DFT results

formula, symmetry, functional, average on-site force constant of Mg [N/m], average on-site force constant of Ti [N/m], average on-site force constant of Sn [N/m], average on-site force constant of O [N/m]
Mg2TiSnO6, "R3, No. 146", r2SCAN, 173, 351, 429, 216